Calculated properties

DFT (r2SCAN) predicts that Ca3Zn2Si2 (space group C2/m) has an E_f of -0.43 eV per atom.
DFT (r2SCAN) gives tetragonal Ca2MgAg (space group P4/mmm) an E_f of -0.17 eV per atom.
DFT (r2SCAN) gives tetragonal Ba3Zn2 (space group P4/mmm) an E_f of -0.13 eV per atom.
DFT (r2SCAN) predicts that orthorhombic HoScS3 (space group Pnma) has an E_f of -2.29 eV per atom.
r²SCAN+U gives CuPdO2 (space group Pmna) an E_f of -0.77 eV per atom.
r²SCAN+U predicts that Ce4CI2Br3 (space group C2/m) has an E_f of -1.57 eV per atom.
DFT (r2SCAN) gives La2Ag2Zn (space group C2/m) an E_f of -0.29 eV per atom.
DFT (r2SCAN) gives NaCa2Si3O8(OH) (space group P-1) an E_f of -2.94 eV per atom.
r²SCAN+rVV10 gives monoclinic TaOSe (space group P21/c) an E_f of -1.85 eV per atom.
DFT (r2SCAN) gives tetragonal Ba2AuGa7 (space group P4mm) an E_f of -0.55 eV per atom.
DFT (r2SCAN) gives tetragonal Li4LaBi2 (space group P42/mnm) an E_f of -0.73 eV per atom.
DFT (r2SCAN) predicts that Ti3As (space group P42/n) has an E_f of -0.74 eV per atom.
r²SCAN+rVV10 predicts that triclinic CsAg2IrCl8 (space group P-1) has an E_f of -0.95 eV per atom.
r²SCAN+U predicts that hexagonal BaCuO2 (space group P63/mmc) has an E_f of -1.70 eV per atom.
DFT (r2SCAN) gives trigonal TlAsTeO6 (space group P312) an E_f of -1.14 eV per atom.
r²SCAN+U gives rhombohedral K2Cu3RuF12 (space group R-3m) an E_f of -2.20 eV per atom.
DFT (r2SCAN) predicts that monoclinic SrPd2Sn3 (space group C2/m) has an E_f of -0.59 eV per atom.
DFT (r2SCAN) predicts that hexagonal YCo3Zn2 (space group P6/mmm) has an E_f of -0.17 eV per atom.
DFT (r2SCAN) predicts that orthorhombic Y3Ir2Al9 (space group Immm) has an E_f of -0.72 eV per atom.
DFT (r2SCAN) predicts that cubic Mn2Ru (space group Fd-3m) has an E_f of 0.15 eV per atom.
DFT (r2SCAN) predicts that tetragonal Mn4Pt15Ga (space group P4/mmm) has an E_f of -0.50 eV per atom.
r²SCAN+rVV10 gives orthorhombic RbCl3 (space group Pnma) an E_f of -1.30 eV per atom.
r²SCAN+rVV10 gives Rb2TaSCl5 (space group I4mm) an E_f of -1.93 eV per atom.
r²SCAN+rVV10 gives monoclinic RbLaSnSe3 (space group P21/m) an E_f of -1.50 eV per atom.
DFT (r2SCAN) predicts that hexagonal V6Ga2P (space group P-62m) has an E_f of -0.47 eV per atom.
DFT (r2SCAN) predicts that tetragonal MnNi2CuN (space group P4/mmm) has an E_f of -0.18 eV per atom.
DFT (r2SCAN) predicts that orthorhombic ScMgAu (space group Pnma) has an E_f of -0.67 eV per atom.
DFT (r2SCAN) predicts that trigonal SrTa2O6 (space group P-31m) has an E_f of -3.26 eV per atom.
DFT (r2SCAN) predicts that orthorhombic LaRh3Ge2 (space group Imma) has an E_f of -0.91 eV per atom.
DFT (r2SCAN) gives SrNiPdGa (space group R3m) an E_f of -0.52 eV per atom.
DFT (r2SCAN) predicts that orthorhombic Y4Ti2Nb2O15 (space group Imm2) has an E_f of -3.49 eV per atom.
DFT (r2SCAN) predicts that monoclinic Pd8Cu2Ga (space group C2/m) has an E_f of -0.22 eV per atom.